Computed values

MACE-MPA-0 (machine-learned potential) gives NbZrGe (#129) a highest zone-center phonon frequency of the computed cell of 262.6 cm-1.
PBEsol gives Al₅As₂Bi₃ (#160) (in the unit cell of Al₅As₂Sb₃) a calculated band gap E_g of 0.00 eV.
HSE06 gives tungsten digermanide (#139) (+1% axial strain along [110] at fixed cross-section) a lowest zone-center optical phonon frequency (negative if imaginary) of 157.0 cm-1.
WC gives AlNiCrTi (#216) (-2.4% uniaxial deformation along [001]) a D(E) averaged from about 0.2 eV below to about 0.2 eV above E_F of 1.673 states/eV per atom, an average Fermi velocity of 1.301 10⁵ m/s, a spin polarization near E_F of -62.65 % and a highest spin moment of any atom of 1.402 μ_B.
vdW-DF3-opt2 predicts that InCoSi (#11) ((010) plane strained biaxially by +3%) has a D(E) averaged from about 0.2 eV below to about 0.2 eV above E_F of 0.533 states/eV per atom.
r2SCAN+SOC gives Zn₃Au₄Ti (#123) a formation energy from the elements of -0.29 eV atom⁻¹.
PET-OMat-S (machine-learned potential) predicts that AuNiSr₂N (#123) (remark: without LO-TO splitting) has a highest phonon wavenumber at q = 0 (without LO–TO splitting) of 716 cm-1.
MACE-MPA-0 (machine-learned potential) predicts that BiTa₂Na₃O₉ (#164) has a lowest zone-center optical phonon frequency (negative if imaginary) of -98.04 cm-1.
HSE06 gives SrPd5 (P6/mmm) a calculated band gap E_g of 0.00 eV.
optB86b-vdW predicts that HfTi3Zr4N2 (Fmmm) (remark: doubtful: it includes the strain energy of another functional's geometry) has an E_mix (ref. Hf₂Zr₂N and Ti₂Zr₂N, both P4/mmm) of 5.649 meV/atom.
PBEsol predicts that BiBa₂K₂Sb (#115) ((100) plane strained biaxially by -2.25%) (remark: doubtful) has a static dielectric constant κ of 9.8.
SevenNet-0 (machine-learned potential) predicts that ordered Ga₀.₇₅Al₀.₂₅P (#115) ((001) plane strained biaxially by -1.5%) has an E(ε) − E(0) of 2.710 meV/atom and an avg. in-plane stress (+ = tension) of -1.395 GPa.
PBEsol predicts that AlScPAs (#9) has a hole effective mass (harmonic mean over directions) of 1.236 m_0, a Voigt–Reuss–Hill shear modulus of 10.14 GPa, an E_Hill of 28.66 GPa, an isotropic Poisson ratio (VRH) of 0.413 and a polycrystalline longitudinal sound velocity of 4.710 km/s.
PBEsol predicts that Ru₂Mo (#63) has a lowest zone-center optical phonon frequency (negative if imaginary) of 110.5 cm-1.
LDA gives tin sesquioxide (#148) ((0001) plane strained biaxially by -1.2%) (remark: doubtful: it relaxed to a cell whose proportions differ from the given one's by over 8%) an E(ε) − E(0) of 2.565 meV/atom and an avg. in-plane stress (+ = tension) of -2.144 GPa.
mBEEF predicts that AlCoSi (#11) has a volume of 13.1 A^3/atom.